First-principles data

When Pd2Sn2SeS5 in Cm is calculated with HSE06, the calculated band gap is 1.89 eV. When beta-vanadia (+2.4% biaxial (001) strain at constant perpendicular cell length) is calculated with HSE06+D3(BJ), the calculated band gap is 2.96 eV. When unstrained V2O5 (Pmmn) is measured, the band gap is 2.34 eV.